DFT results

a-SiC:H with 42 at.% H (modeled as Si₄₀C₄₄H₆₀), one CH4 molecule, at one cell's bottleneck, in a ring of 9 Si and 9 C atoms, centred 1.53 Å from the nearest atom of the undisturbed glass, closest contact H to H 1.67 Å, at the transition state
functional: r²SCAN+rVV10
remark: the glass is a bond-switching model
harmonic vibrational frequency of the guest's highest mode with the glass atoms frozen: 3260 cm-1
rigid-host harmonic frequency ω of guest mode 2 (in descending order of frequency): 3240 cm-1
3rd highest harmonic eigenfrequency of the guest with the glass immobilised: 3150 cm-1
harmonic wavenumber ν̃ of the 4th highest guest mode in a rigid glass matrix: 3040 cm-1
harmonic wavenumber ν̃ of the 5th highest guest mode in a rigid glass matrix: 1560 cm-1
harmonic wavenumber ν̃ of the 6th highest guest mode in a rigid glass matrix: 1530 cm-1

α-quartz O₂Si (P3₂21), B_Si defect, charge 0, spin 1/2, about C1 symmetry, nucleus: B with 3 O at 1.37 Å, part of the defect, 2.39 Å from the atom with the most spin
functional: DFT-HSE06
remark: in a test radical the isotropic part was over 25% off the all-electron value
smallest-magnitude ¹¹B A-tensor principal component: -1.41 MHz
principal ¹¹B hyperfine coupling constant with the second-largest absolute value: -1.75 MHz
¹¹B hyperfine tensor eigenvalue of largest magnitude: 2.59 MHz
part of the ¹¹B hyperfine constant a_iso due to core-electron spin polarization: 0.08 MHz

HfO₂, tetragonal, S.G. P42/nmc, on a (011) polar-phase template at +3% epitaxial strain, each phase in its own minimum-energy orientation
functional: r²SCAN+rVV10
remark: the tetragonal cell is distorted, and is tetragonal only on average
mass density: 10.256 g/cm^3
effective polar-mode frequency: 271 cm-1

Ru(0001) (clean surface), reaction MoCl5 → MoCl4* + Cl* at a full inhibitor layer of pyridine (bound by pyridine → pyridine*; 2.5 per nm²), in-plane cell area 1.57 nm²
functional: rev-vdW-DF2//r²SCAN+rVV10
remark: not checked against measurements; includes a rearrangement of the surface; the inhibitors move aside, over an unknown barrier
transition-state energy relative to the separated reactants: -3.63 eV
change in transition-state energy due to the inhibitor (inhibited − uninhibited, most favorable site on each): 1.45 eV
reaction energy from the separated reactants to the adsorbed products: -3.91 eV